Simulation summary

According to r2SCAN on r2SCAN+rVV10 geometries, an O atom (bonded to H and O, and to Hf of the surface) of intact adsorbed H2O2 on aminated (001)-oriented monoclinic HfO2 with surface densities of 3.8 nm⁻² for bridging NH2 and 3.8 nm⁻² for bridging OH (0.95 nm⁻² coverage) (remark: the surface is metastable, as it has a lower form) has a Bader charge of O (ground state) of -0.70 e.
According to r2SCAN on r2SCAN+rVV10 geometries, a surface O atom (bonded to H and Si, and to Zr of the adsorbate; level with the adsorbate-free surface's top heavy atom) beside the adsorbed product of the step O-Zr(NEtMe)3* + NH3 → O-Zr(NH2)(NEtMe)2* + HNEtMe (earlier: Zr(NEtMe)4 binds at O-H and loses NEtMe as HNEtMe) on α-cristobalite SiO2(101) with 4.9 single silanols per nm² (coverage 0.61 per nm²) (remark: the product may have lower forms) has a Bader charge of O (ground state) of -1.52 e and a Bader charge of O (with the core hole, counting its charge) of -1.05 e.